Simulation summary

| formula | symmetry | system | functional | remark | result |
|---|---|---|---|---|---|
| amorphous InGaZnO_x (In/Ga/Zn molar ratio 3/2/1) | - | Ga atom (neighbours O at 1.86, 1.87 and 1.88 Å; H at 1.57 Å; nearest metal Zn at 3.15 Å; 1.57 Å from the defect) at an O vacancy with one H 3.5 Å away (charge -1; as H on metal; the missing O was bonded to 1 Ga and 3 Zn; the metals nearest to the vacant site are Zn at 1.5 Å, Ga at 1.7 Å, Zn at 2.0 Å, In at 3.3 Å and Ga at 3.5 Å) | DFT (r2SCAN) | not checked against measurements; a learned potential made the glass; metals trap two of the electrons, and in HSE06 such forms are almost never as stable as charge +1; without the cell's charged background, about 0.2 eV higher per unit of positive charge; with the core hole its sign may differ | Ga 1s binding energy shift in the initial-state approximation, relative to the Ga mean in the pristine film -0.04 eV; ΔE_B(Ga 1s, initial state) with respect to the same site in the defect-free cell 0.01 eV |
| (110)-oriented molybdenum with 3.6 × 10¹⁴ fluorine atoms/cm² added to its bare surface | - | recoil ejection of MoF from the surface, kick along the outward normal to the group MoF as a whole with ligands that it shared with its neighbours, which has 10 Mo-Mo and 2 F-Mo bonds to the surface and whose Mo lies 1.43 Å below the highest atom, 0.84 nm² cell at 0 K | r2SCAN+rVV10 on r2SCAN geometries | the same calculation in r2SCAN missed its lab check on differences between elements' cohesive energies | unrelaxed removal energy of neutral MoF (all atoms fixed) 9.33 eV |
| amorphous InGaZnO_x (In/Ga/Zn molar ratio 4/1/1) | - | O atom (neighbours Ga at 1.83 Å (which has 4 O), Zn at 2.02 Å (4 O), In at 2.09 Å (5 O); 2.58 Å from the defect) at an O vacancy (charge +2; the missing O was bonded to 2 In, 1 Ga and 1 Zn; nearest metals Zn at 2.2 Å, Ga at 2.3 Å, In at 2.5 Å, In at 2.5 Å and Ga at 3.2 Å), convolved with a 1 eV broadening function, energies calibrated on the observed peak of ZnO | r2SCAN with a full core hole | not checked against measurements; a learned potential made the glass; includes a lasting rearrangement of the glass | peak absorption cross section at the oxygen K edge (1st peak out of 2) 1.05 Mb; O K-edge XAS peak cross-section (peak 2 of 2) 0.40 Mb |
| cubic InAl3As4 | P-43m | Ca atom occupying an Al lattice site, atomically ordered alloy | DD-RSH-CAM | not converged with the cell's size; this method missed its lab check | (0/-1) defect level above the top of the valence band 0.31 eV; (0/-1) defect level below the bottom of the conduction band 1.94 eV |
| monoclinic HfO2(-111) fluorinated to 18.3 F atoms/nm² | - | surface O atom (bonded to 2 Hf; 3.6 Å below the adsorbate-free surface's top heavy atom) beside intact adsorbed SiH(NMe2)3, surface coverage 0.76 nm⁻² | r2SCAN on r2SCAN+rVV10 geometries | the surface is metastable, as it has a lower form; a bond of the surface opens | O Bader charge (ground state) -1.18 e; Bader charge on core-ionised O, counting the hole's positive charge -0.72 e |
| reaction of SiF4 with CH3C(O)OH to form SiF3OC(CH3)(O) and HF in the gas phase | - | - | transition-state theory with Eckart tunneling on ωB97M-V//ωB97X-D3(BJ) | this method missed its lab check on rates; part of the path wasn't followed, so the barrier may be higher | log10 of the fraction of collisions leading to reaction at 100 °C (high-pressure limit) -10.0; log10 of the fraction of collisions leading to reaction at 200 °C (high-pressure limit) -9.0; log10 of the fraction of collisions leading to reaction at 300 °C (high-pressure limit) -8.3; log10 of the fraction of collisions leading to reaction at 400 °C (high-pressure limit) -7.7 |
| single Al atom adsorbed on Ir(111) at a biaxial strain of −1.5% | - | - | r2SCAN+rVV10 | - | nearest-neighbor Ir distance at the lowest-energy site 2.44 Å; adatom height at the lowest-energy site, relative to the outermost atom of the clean surface 1.89 Å; Bader partial charge at the energetically preferred site 1.45 e; adatom spin moment magnitude (Hirshfeld) at the preferred adsorption site 0.00 μB; E_hcp − E_fcc -0.064 eV |
| a 2-atom Zn cluster on Ta(110) | - | lowest heaped or upright form | r2SCAN+rVV10 | - | d_min(Zn-Zn) in the cluster 2.47 Å; shortest bond length to surface Ta 2.68 Å; Bader net charge on the supported cluster (positive = electron-deficient) -0.13 e; cluster net spin magnetic moment from Hirshfeld analysis 0.0 μB; binding energy of the cluster to the surface, relative to the free cluster in the same frozen geometry (positive if bound) 2.70 eV |
| the aqueous cleavage of the Si-O bond of Si(NH2)2(OH)-OSiH3 (a cluster model of silicon oxynitride) by two HF | - | 3 further explicit waters, etchant at 1 mol/L, its parts already together, associative path | PBE0-D3(BJ)/SMD//B3LYP-D4 | this method missed its lab check; the change with temperature is unreliable; probably overstates the barrier, as another protonated group would leave first | base-10 logarithm of the per-bond Eyring rate in s⁻¹ at 80 °C and a pre-associated etchant concentration of 1 mol L⁻¹ 0.6 |
| hexagonal tungsten carbide | P-6m2 | K atom occupying a W lattice site | DFT (r2SCAN) | - | Bader charge on K 0.55 e; K magnetic moment 0.08 μB; Ω_rel 8.5 Å^3; shortest K-C interatomic distance 2.40 Å; shortest K-W interatomic distance 2.84 Å |
| amorphous Ga-Zn oxide (Ga:Zn = 2:1) | - | Ga atom (bonded to 4 O; 2.96 Å from the defect) at interstitial H (charge -1; as a hydroxyl; nearest metals Ga at 2.4 Å, Zn at 2.7 Å, Ga at 2.8 Å, Ga at 3.0 Å and Ga at 3.0 Å) | HSE06 on r2SCAN geometries | such values missed their lab check; a learned potential made the glass; metals trap two of the electrons | ⁷¹Ga C_Q 11.5 MHz |
| rutile tin dioxide | P4_2/mnm | Zn atom occupying a Sn lattice site complexed with a Ga atom occupying a Sn lattice site, charge -2, spin 1/2, about Cs symmetry, nucleus: Ga with 6 O at 1.93 to 2.09 Å, part of the defect, 2.09 Å from the atom with the most spin | r2SCAN on HSE06 geometries | the isotropic part lacks core polarization; in a test radical the isotropic part was over 25% off the all-electron value | A_iso(⁶⁹Ga) -48.8 MHz; axial hyperfine coupling constant b of ⁶⁹Ga (with A∥ = a + 2b) -0.64 MHz |